DFT results

Within DFT (r2SCAN), CaYCuAg (F-43m) is found to have a volume of 22.6 Å³ per atom. rock-salt indium monoselenide (Fm-3m, cubic) was studied in DFT (r2SCAN), where its permittivity at 633 nm (ε1) equals 0.87 and its permittivity at 633 nm (ε2) equals 0.57.